First-principles data

Crystal  Space group  System  Theory  Remark  Result
zirconium nitride (ZrN)  P6_3/mmc  ε_biax = -1.5% in the (0001) plane  r2SCAN meta-GGA  doubtful  mean Fermi speed 4.834 10⁵ m/s
ordered Sn0.2Si0.8C  P3m1  -  DFT (PBEsol)  -  elastic modulus C13 60.68 GPa; elastic modulus C33 495.6 GPa; elastic modulus C44 125.3 GPa